First-principles data

## amorphous In-Ga-Zn oxide (In:Ga:Zn = 3:1:1), O atom (bonded to 4 In at 2.10 to 2.29 Å), defect-free, quenched sample 6
HSE06 on r²SCAN geometries results
remark: such values missed their lab check; a learned potential made the glass
quadrupole coupling C_Q of ¹⁷O: 2.32 MHz